Computed values

α-Ga2O3 in R-3c, neutral O vacancy, 40-atom cell, Ga-rich / PET-OMat-S (machine-learned potential) / defect formation enthalpy ΔH_f 1.57 eV
Cd2GeSiO6 in R3 / PBEsol / effective mass of electrons 0.23 mₑ
1T-hafnium disulfide in P3̄m1, two-dimensional structure, 5-layer slab / PBE0@PBE / computed minimum direct band gap 3.519 eV
2H-gallium(II) sulfide, chlorine substituting for sulfur, substituted fraction x = 1/16 / r2SCAN+D3(BJ) / cell parameter a 3.580 Å / c 15.52 Å / ⟨d⟩ from the doped site to its 3 NNs 2.579 Å / change in cell volume per atom 0.211 %
Fe₃Ni₂ in Immm, (001) surface plane, 13.3 Å thin film / PBE / density of states within about 0.2 eV of the Fermi energy 0.917 states/eV per atom / spin polarisation near the Fermi level -59.27 % / highest spin moment of any atom 2.697 μB
ferric chloride, zirconium substituting for iron in a sheet, substituted fraction x = 1/8 / PBE (remark: doubtful) / energy of substitution -5.76 eV
IrRu in R3̄m, (112̄0) surface plane, 6.7 Å thin film / r2SCAN / electron work function 4.45 eV
CaMg₅Te₆ in Cm, gallium substituting for magnesium (site 5 of 5), 20% Ga-doped / MS2 / computed energy of the lowest unoccupied state relative to the highest occupied state 0.000 eV